Computed values

Q: What does LDA+U give for trigonal Pu$_2$O$_3$ (P$\bar{3}$m1)?
A: The net spin moment is 2.00 μB per atom.